DFT results

Formula & Symmetry & Case & Method & Near-Fermi-level density of states (DOS, window half-width ≈ 0.4 eV) [states/eV per atom] \\
\hline
CrB-type ScSi & Cmcm & Ta substituting for Sc, 1 in 14 & MS-PBEl & 0.479 \\
ScHf5C6 & C2/m & Nb substituting for Hf (site 1 of 3), 1 in 20 & DFT (PBEsol) & 0.204 \\
CuGePS & R3m & Sn substitutional on Ge, 1 of 13 replaced & rev-vdW-DF2 & 0.146 \\
SrMg$_{2}$AuGa & I4mm & neutral Mg on the Ga site, 25 atoms/cell & r2SCAN+D4 & 0.516 \\